r2SCAN molecular dynamics gives the recoil ejection of Mo from the surface of (100)-oriented molybdenum with 2.5 × 10¹⁴ sulfur atoms/cm² added to its bare surface (outward kick perpendicular to the surface on the Mo atom (9 Mo-Mo plus 1 Mo-S surface bonds, 0.98 Å below the top atom), 0.79 nm² supercell at 0 K, one trajectory after 7.046 eV recoil) a max. Mo restoring force of 3.59 eV/Å, a molybdenum height increase Δh at peak force of 0.55 Å, a θ_exit (from the surface normal, as the Mo comes clear) of 30 °, an E∥ of Mo as it clears the surface of 0.12 eV, a kinetic energy of the substrate when Mo clears the surface of 0.33 eV and a maximum slab-atom displacement d_max as the Mo clears the surface of 0.28 Å.

LAK on r2SCAN geometries gives an In atom (bonded to 6 O; 3.62 Å from the defect) at interstitial H (charge -1; as H on metal; nearest metals In at 1.8 Å, In at 2.1 Å, In at 2.8 Å, Ga at 3.1 Å and In at 3.2 Å) in a-In–Ga–Zn–O with cation ratio In:Ga:Zn = 2:1:1 (remark: such values missed their lab check, which had only other elements; a learned potential made the glass; usually not the lowest form at this charge) a ¹¹⁵In NQCC (C_Q) of 161 MHz.

rev-vdW-DF2//r2SCAN+rVV10 predicts that the reaction HF(g) → HF(surface, split or whole) on hydroxylated monoclinic ZrO2(001), with 7.5 bridging OH per nm², after adsorbing 3.7 HF per nm² (1.07 nm² cell) (remark: not checked against measurements) has an integral reaction energy at this coverage, averaged from zero coverage of -1.32 eV and an average ΔE of reaction over the coverage range from 1.9 per nm² to the present coverage of -1.22 eV.

HSE gives an O atom (bonded to 3 Al at 1.77 to 1.95 Å; 2.9 Å from the defect's centre; 2.7 Å into the amorphous Al2O3 from the interface) at an O vacancy with added S (charge 0; 5.3 Å into the amorphous Al2O3 from the interface) in a stack of all-amorphous Al2O3-on-InGaZnO4 stack (remark: one small model of the interface) a q_O (IAO, ground state) of -0.91 e.

r²SCAN gives the Y_Hf–F_O pair in ordered Hf0.5Zr0.5O2 in Pc (ferroelectric orthorhombic phase with alternating (001) planes of Hf and Zr, q = 0, at the O site neighboring 2 Hf at 2.04–2.13 Å and 1 Zr at 2.17 Å) (remark: such values missed their lab check, which had only other elements; the frozen core may make Hf's shifts 10 to 20% too large) an initial-state ΔBE(Hf 4f) vs. defect-free crystal (single atom at r = 3.0 Å from defect center) of 0.18 eV.

r2SCAN+rVV10 predicts that CF4 adsorbed on chlorinated monoclinic HfO2(-111), with 2.3 terminal Cl and 6.9 bridging Cl per nm² (coverage 0.76 per nm², intact) (remark: not checked against measurements) has an E_ads (negative for stable adsorption) of -0.21 eV.

r²SCAN gives a W_i center in TiSi in Pnma (remark: not checked against measurements; it pushes an atom of Si off its site) a solution energy of W relative to bulk W of 5.92 eV.

rev-vdW-DF2 gives O3 adsorbed on bare tetragonal W2N(001), of the β-Mo2N type (coverage 0.68 per nm², intact) (remark: the surface is metastable, as it has a lower form; at best metastable, as a reacted form is lower in r2SCAN+rVV10) a min. d(O–W), adsorbate O to surface W of 2.12 Å.

HSE gives the Cu_i–Ga_Si pair in α-quartz SiO2 (charge +1, spin 1/2, about C1 symmetry, nucleus: Cu with 4 O at 1.85 to 2.37 Å, part of the defect and with the most spin) (remark: transition-metal guests' couplings missed their lab check; much of the isotropic part may be the PAW potential's error; the orbital term is left out, and may be large) an isotropic ⁶³Cu HFCC of -82.1 MHz.

r2SCAN on HSE06 geometries gives a Mn_Si center in 3C-SiC in F-43m (3C polytype, charge +1, spin 1, about Td symmetry, nucleus: C with 4 Si at 1.88 to 1.89 Å, 3.62 Å from the atom with the most spin, mean of 12 alike) (remark: may be spin-contaminated) a N↑ − N↓ in the atom's Voronoi cell of 0.000 electrons.

HSE gives the Si_Al–Mg_Al pair in alpha-Al2O3 in R-3c (charge -1, spin 1/2, about C1 symmetry, nucleus: O with 1 Si at 1.74 Å and 3 Al at 1.87 to 2.12 Å, 1.74 Å from the atom with the most spin) (remark: this charge is never the stable one) a principal component of A(¹⁷O) with the smallest absolute value of -95.2 MHz, a principal component of A(¹⁷O) with the second-largest magnitude of -95.8 MHz, a principal component of A(¹⁷O) with the largest absolute value of -120 MHz and a core-polarisation term of the isotropic ¹⁷O HFCC of 4.51 MHz.

RPBE//rev-vdW-DF2 gives the decomposition of surface-bound CH3C(CH)(CH3)NH2 to surface-bound CH3C(C)(CH3)NH2 and hydrogen adatom on W(110) (remark: not checked against measurements) a reaction energy at infinite separation of the adsorbed species of -0.77 eV.

RPBE on r2SCAN geometries gives In_i migration in NbSi2 in P6222 (remark: not checked against measurements) an Em along [001] of 1.88 eV, a migration energy for three-dimensional diffusion of 2.16 eV and a formation energy of the highest transition state for In migration, referenced to bulk In of 6.72 eV.

RPBE//r2SCAN+rVV10 gives the reaction N-H* + Ti(OEt)4 → N-Ti(OEt)3* + EtOH (first ligand exchange) on β-Si3N4(0001) with 6.0 NH2 and 6.0 NH per nm² (1.50 nm² cell) (remark: not checked against measurements) an E(pre-reaction complex) − E(surface) − E(gas-phase reactant) of 0.60 eV, a reaction energy after byproduct desorption, relative to the separated reactants of 0.85 eV, a ΔE_rxn (separated reactants → separated products, best site found) of 0.95 eV, a ΔE_rxn from separated reactants to products still adsorbed on the surface of 1.21 eV and an E_des of the gas-phase product of -0.36 eV.

HSE predicts that an O dangling bond (backed by one Si) near the interface of SiO2 on pseudomorphically strained Si0.5Ge0.5(001) lattice-matched to Si (5.3 Å into the amorphous SiO2 from interface 1, total charge 0, reaction: O-H + H′2 → O-H′ + HH′) (remark: one path at one site in one model; the reactants have a lower arrangement; this method missed its lab check) has a forward barrier height of 2.80 eV.

a mean-field microkinetic model on RPBE//rev-vdW-DF2 (worse than guessing on published processes) gives thermal ALD of ZrSi2 on Si-terminated ZrSi2(021) (axes c < a < b) from Zr(CH3O)(MeCp)2(CH3), then Si2Cl6, then H2 (doses: 10 Pa for 2 s then 100 Pa for 10 s then 100 Pa for 10 s, with 5 s purges) (remark: this model missed its lab check; the model has no sink for the precursor's carbon, so any that stays limits growth; saturation is unsure, as dense layers rebuild the surface; no growth of ZrSi2, with solid SiC favoured; that may be false, as this functional puts deposition too far uphill) a net Si GPC at 300 °C of 0.00 atoms/nm², a net Zr GPC at 300 °C of 0.00 atoms/nm², a net Si GPC at 400 °C of 0.00 atoms/nm² and a net Zr GPC at 400 °C of 0.00 atoms/nm².

HSE predicts that Ir on Ce's site in ceria (CeO2) in Fm-3m (remark: spin-orbit coupling matters here, and is left out; less sure for a partly filled d or f shell; r2SCAN misplaces the host's 4f levels; a charge may not be stable; the host's gap may be too narrow) has an E(−2/−3) - E_VBM of 2.89 eV and an E_CBM - E(−2/−3) of 0.74 eV.

DD-PBE0 + transition-state theory with r2SCAN prefactors gives O-vacancy defect in a-InGaZnO4 cooled at 270 K ps⁻¹ (model 8 (168 atoms/cell)) (remark: a learned potential made the glass; not checked against measurements; corrected for the glass's own relaxation) a log10 D (cm²/s) at 100 °C, q = +2 of -17.3, a log10 D (cm²/s) at 200 °C, q = +2 of -14.0, a log10 D (cm²/s) at 300 °C, q = +2 of -11.9 and a log10 D (cm²/s) at 400 °C, q = +2 of -10.5.

LAK on r2SCAN geometries gives an In atom (bonded to 6 O; to 5 O without the defect; 2.64 Å from the defect) at interstitial H (charge +1; as a hydroxyl; nearest metals Zn at 2.4 Å, Zn at 2.5 Å, Zn at 2.5 Å, In at 2.6 Å and In at 3.0 Å) in a-In–Ga–Zn–O with cation ratio In:Ga:Zn = 2:1:2 (remark: such values missed their lab check, which had only other elements; a learned potential made the glass; includes a lasting rearrangement of the glass) a ¹¹⁵In NQCC (C_Q) of -201 MHz.

transition-state theory with Eckart tunneling on PBE0-D3(BJ)//ωB97X-D3(BJ) gives the gas-phase formation of SiH2F2 and BH2F from SiHF3 and BH3 via ligand exchange (remark: not checked against measurements) a log₁₀[k∞(100 °C)/(cm³ molec⁻¹ s⁻¹)] of -20.0, a log₁₀[k∞(200 °C)/(cm³ molec⁻¹ s⁻¹)] of -18.5, a log₁₀[k∞(300 °C)/(cm³ molec⁻¹ s⁻¹)] of -17.6 and a log₁₀[k∞(400 °C)/(cm³ molec⁻¹ s⁻¹)] of -16.9.

r2SCAN-D4//ωB97X-D3(BJ) predicts that the gas-phase dissociative electron attachment e⁻ + Hf(NMe2)3(NSi2H6) → Hf(NMe2)3 + NSi2H6⁻ (remark: not checked against measurements) has a thermodynamic threshold energy at 0 K of 2.02 eV.

rev-vdW-DF2 predicts that inward transport of atomic boron at the NiSi2 (111) facet terminated by silicon (θ_B = 2.0 atoms/nm², lowest surface minimum → lowest subsurface minimum ≤ 2.58 Å deep) (remark: not checked against measurements; a lower route may have been missed; rough, as the saddle is mainly a motion of other atoms; the saddle leads to a state with a displaced host atom) has a ZPE(TS) − ZPE(IS) of -0.02 eV and a pre-exponential factor k0 of the rate coefficient at 300 °C of 7.5e+12 s⁻¹.

HSE gives a Ga vacancy near the interface of SiO2 on the polar faces of GaN (5.9 Å into the GaN from interface 1, the Ga face, (0001), of GaN against SiO2, at a site bonded to 4 N) (remark: one site in one model; the defect moves or rebonds away from this site; not converged with the cell's size; an unsure charge correction; this method missed its lab check) a vertical transition level relative to the valence band maximum of GaN, q = +4 → +3 of 0.85 eV, an E_relax after vertical transition (+4 → +3) of 0.68 eV, a vertical transition level relative to the valence band maximum of GaN, q = +3 → +4 of -0.52 eV, an E_relax after vertical transition (+3 → +4) of 0.69 eV and a ΔQ between the relaxed geometries of charge states +4 and +3 of 2.3 amu^½ Å.

rev-vdW-DF2 gives c-[C(O)CHCHCHCHCH]* → CHCHCHCHCHCO* on Rh(100) a C···C distance in the TS, breaking bond of 1.97 Å, a TS imaginary mode frequency with a frozen slab (absolute value) of 281 cm⁻¹, a Bader charge on the adsorbate in the transition state (net) of -0.40 e and a change in forward activation energy on including zero-point energy of -0.05 eV.